Computed values

formula  space group  system  theory  result
rhombohedral ordered Sc0.4In0.4Al0.2N  R3m  -  PET-OMat-S (machine-learned potential)  bulk modulus K 187 GPa
trigonal BN2Sc  P3m1  fixed AlBN2 cell  rev-vdW-DF2  theoretical minimum direct band gap 2.023 eV
Hf2Ti3N5  C2/m  +2.25% uniaxial strain along [001]  PBEsol  DOS within ~0.2 eV of E_F 0.393 states/eV per atom
Pt3Zn3Ge2  R3m  on the lattice of Pt3Zn3Sn2  PBEsol  average nearest-neighbor distance 2.536 Å; average distance from the Ge site to the atoms in its nearest-neighbour shell 2.901 Å
cubic ordered GaSb0.25As0.75  P-43m  -  PET-OMat-S (machine-learned potential)  volume per atom 25.4 Å³/atom
orthorhombic TiWAl2 intermetallic  Cmmm  -  EAM (force field)  modulus of rigidity (Hill average) 24.56 GPa; E_Hill 68.86 GPa; Poisson's ratio (Voigt–Reuss–Hill average) 0.402; v_L (polycrystal) 4.690 km s⁻¹; isotropic aggregate V_S 1.898 km s⁻¹; Debye temperature derived from elastic moduli 246.9 K
SrCd2Sb2  P-3m1  +0.75% biaxial strain in the (10-10) plane  PBE  DOS within ~0.2 eV of E_F 0.029 states/eV per atom; total energy per atom referenced to zero strain 0.562 meV/atom; mean in-plane stress σ_∥ (positive = tensile) 0.519 GPa
orthorhombic strontium yttrium cobalt oxide SrYCoO4  Cmmm  Amm2 chemical order, 67% hetero-pairs  PBEsol  volume per atom 11.7 Å³/atom
LaFeS3  R3m  at 1.5 GPa  PBE  theoretical E_gap 0.00 eV
wurtzite indium nitride  P63mc  +2% (10-10) biaxial strain  GFN1-xTB (tight binding)  total energy per atom referenced to zero strain 5.408 meV/atom; mean in-plane stress σ_∥ (positive = tensile) 2.450 GPa
TiMoN2  P63/mmc  -  PBE  E_form -0.93 eV/atom
orthorhombic ordered Mg0.5Zn0.5Ge2O5  Amm2  -  rigid-ion Morse (force field)  modulus of rigidity (Hill average) 88.46 GPa; E_Hill 229.1 GPa; Poisson's ratio (Voigt–Reuss–Hill average) 0.295; v_L (polycrystal) 7.622 km s⁻¹; isotropic aggregate V_S 4.108 km s⁻¹; Debye temperature derived from elastic moduli 619.7 K
Al2S3  R-3c  -1.5% biaxial strain in the (0001) plane  PBE  frequency of the lowest Γ-point optical mode (negative values denote imaginary frequencies) 163.7 cm^-1; orientationally averaged electronic relative permittivity ε_r,∞ 7.196
purple plague (AuAl2)  Fm-3m  -1% uniaxial strain along [111]  EAM (force field)  frequency of the lowest Γ-point optical mode (negative values denote imaginary frequencies) 159.7 cm^-1
trigonal aluminum indium antimonide Al5InSb6  P31m  +2% (0001) biaxial strain  PBE  volume per atom 32.3 Å³/atom
monoclinic NaSb2Se4Tl  C2/m  -  PET-OMAD-S (machine-learned potential)  volume per atom 26.5 Å³/atom